Computed values

Formula	System	Theory	Remark	Result
clean a-HfO2 surface	bis(ethylcyclopentadienyl)ruthenium adsorbed, 1.19 nm² supercell	transition-state theory on ωB97M-V//r²SCAN+rVV10	not checked against measurements; crowded by its periodic images; one patch of a glass that a learned potential made	Arrhenius activation energy of molecular desorption at 250 °C 1.46 eV; log10(k_des/s⁻¹) for molecular desorption at 150 °C 0.1; log10(k_des/s⁻¹) for molecular desorption at 250 °C 3.5; log10(k_des/s⁻¹) for molecular desorption at 350 °C 5.7; log10(k_des/s⁻¹) for molecular desorption at 450 °C 7.3
clean TiN(100) surface	MoCl5 adsorbed on a full inhibitor layer of imidazole (bound by imidazole → C3H3N2* + ½ H2; 3.9 per nm²), less one molecule per cell,, 1.78 nm² supercell	transition-state theory on rev-vdW-DF2//r²SCAN+rVV10	not checked against measurements; the inhibitors move aside, over an unknown barrier; with estimated vibrations	Arrhenius activation energy of molecular desorption at 400 °C 3.99 eV; log10(k_des/s⁻¹) for molecular desorption at 250 °C -19.2; log10(k_des/s⁻¹) for molecular desorption at 400 °C -10.6; log10(k_des/s⁻¹) for molecular desorption at 550 °C -5.2